{"formula": "β-Si₃N₄", "sg": "No. 176", "case": "vacancy-vacancy pair (V_{N}–V_{Si}), charge +1, spin 1, on the N site with 3 Si at a mean 1.73 Å, about C1 symmetry, nucleus: Si with 4 N at 1.69 to 1.74 Å, 1.69 Å from the atom with the most spin", "xc": "HSE06", "remark": "the isotropic part lacks core polarization", "principal ²⁹Si hyperfine value (smallest in size) [MHz]": 9.59, "principal ²⁹Si hyperfine value (middle in size) [MHz]": 13.3, "principal ²⁹Si hyperfine value (largest in size) [MHz]": 14.2}
{"formula": "orthorhombic (Pca2_1) Hf₀.₅Zr₀.₅O₂(001) ferroelectric capacitor with W(110) electrodes at zero bias", "case": "8 cation planes thick, ordered alloy, bcc W strained to fit the film, abrupt single-domain model, polarization counted from cubic fluorite, with Al in place of all the outermost cations and 1/2 O removed for each outermost cation at its top interface, polarized away from the top interface, planes counted from the interface that the polarization points away from", "xc": "r2SCAN+rVV10", "remark": "not checked against measurements", "density of states at the Fermi level in cation plane 1 [per eV per cation]": 0.013, "density of states at the Fermi level in cation plane 2 [per eV per cation]": 0.0052, "density of states at the Fermi level in cation plane 3 [per eV per cation]": 0.00040, "density of states at the Fermi level in cation plane 4 [per eV per cation]": 3.2e-05, "density of states at the Fermi level in cation plane 5 [per eV per cation]": 5.3e-05, "density of states at the Fermi level in cation plane 6 [per eV per cation]": 0.00066}
{"formula": "amorphous InGaZnO4 of low density (5.53 g/cm³)", "case": "O atom (bonded to 1 In, 1 Ga and 1 Zn; 2.88 Å from the defect) at an O vacancy holding two H (charge +2; as one H on metal and a hydroxyl; the missing O was bonded to 1 In and 2 Ga; nearest metals Ga at 1.7 Å, In at 2.2 Å, Ga at 2.5 Å, Zn at 3.0 Å and Ga at 3.5 Å)", "xc": "HSE06 on r2SCAN geometries", "remark": "such values missed their lab check; a learned potential made the glass", "quadrupole coupling C_Q of ¹⁷O [MHz]": -4.59}
{"formula": "clean monoclinic HfO₂(-111) surface", "case": "O atom (in C2H3O2; bonded to C, and to Hf of the surface; one of 2 alike) of reacted acetic acid (split into C2H3O2 (on Hf) and H (on O)), adsorption density 0.76 nm⁻²", "xc": "r2SCAN on r2SCAN+rVV10 geometries", "remark": "other products may be lower", "Bader charge of O (ground state) [e]": -1.25, "Bader charge of O (with the core hole, counting its charge) [e]": -0.72, "adsorbate's gain of Bader electrons with the core hole (which overstates the charge transfer)": 0.21, "range of the initial-state O 1s shifts over the like atoms (highest less lowest) [eV]": 0.12}
{"formula": "otherwise clean Si(001)-2×1 with in-plane strain ε∥ = +3.0%", "case": "reaction Cl* + H* → HCl(g) (recombinative desorption) at the two atoms of one dimer (Si-Cl and Si-H), 2.51 nm² simulation cell", "xc": "RPBE//r2SCAN+rVV10", "remark": "r2SCAN+rVV10 missed its lab check on barriers; a bare dimer is flat rather than buckled in some state; no saddle was found; on this stretched face a flat dimer may be lower", "activation barrier [eV]": 2.49}
{"formula": "As in place of one Si atom in the top plane of the Si-terminated hexagonal MoSi2(10-11) surface", "xc": "rev-vdW-DF2", "height of As above the clean surface's top atoms [Å]": 0.11, "displacement of As from the lattice site [Å]": 0.13, "distance from As to the nearest Si [Å]": 2.44, "distance from As to the nearest Mo [Å]": 2.68, "Bader charge of As [e]": -0.41, "largest displacement of a host atom [Å]": 0.09}
{"formula": "*AlH(CH₃)₂Cl + *Rh(PF₃)₂ → *Rh(CH₃)(PF₃)₂ + *AlH(CH₃)Cl on the mixed Al/Rh-terminated RhAl(110) surface", "xc": "r2SCAN+rVV10//rev-vdW-DF2", "remark": "this method puts whole depositions too far uphill; a bond is so stretched that an adsorbate may be little more than its pieces", "reaction energy (each species adsorbed separately) [eV]": 0.47}
{"formula": "interstitial molecular O₂ in amorphous indium zinc oxide (In:Zn = 5:1)", "xc": "HSE06 (relaxed in HSE06)", "remark": "a learned potential made the glass; not checked against measurements, and a related check on crystals missed", "standard deviation over sites beside voids of the effective correlation energy U [eV]": 0.39}
{"formula": "amorphous Al₂O₃ with 7.2 OH/nm²", "case": "reaction Mo(C6H6)2 → Mo(C6H6)* + C6H6, 1.11 nm² supercell, gas pressure 10 Pa", "xc": "transition-state theory on HSE06-D3(BJ)//r2SCAN+rVV10", "remark": "r2SCAN+rVV10 missed its lab check on sticking probabilities; a higher saddle may lie on the way; a lower path may exist; an upper limit; one patch of a glass that a learned potential made; the slab has a lower form", "Arrhenius activation energy of the reaction from the adsorbed state (250 °C) [eV]": 1.78, "log10 of the rate constant of the reaction from the adsorbed state in s⁻¹ (250 °C)": -3.7}
{"formula": "O₂_i molecule in a-In-Ga-Zn-O at an In:Ga:Zn atomic ratio of 2:1:2", "case": "void-edge site that at charge 0 holds triplet O₂ bound end-on to Zn, O–Zn = 2.45 Å, distal O not bonded to a metal", "xc": "HISS", "remark": "a learned potential made the glass; not checked against measurements, and a related check on crystals missed; one site in one model", "transition level below conduction band (-1/-2) [eV]": 0.65}
{"formula": "neutral K atom interacting with a neutral Os atom in vacuum", "case": "lowest-lying state found, rV(r)/(Z_1Z_2) in atomic units", "xc": "scalar-relativistic r2SCAN", "remark": "not checked against measurements", "screening function (0.7 Å apart)": 0.0211, "screening function (0.8 Å apart)": 0.0144, "screening function (0.9 Å apart)": 0.00980}
{"formula": "amorphous In-Ga oxide (In:Ga = 3:1)", "case": "In atom (bonded to 6 O; 2.71 Å from the defect) at an O vacancy holding one H (charge -1; as H on metal; the missing O was bonded to 1 In and 2 Ga; nearest metals Ga at 1.7 Å, Ga at 1.9 Å, In at 2.0 Å, In at 3.2 Å and Ga at 3.2 Å)", "xc": "HSE06 on r2SCAN geometries", "remark": "such values missed their lab check, which had only other elements; a learned potential made the glass; it may ionize in a larger cell; metals trap two of the electrons, and in HSE06 such forms are almost never as stable as charge +1", "quadrupole coupling C_Q of ¹¹⁵In [MHz]": -211}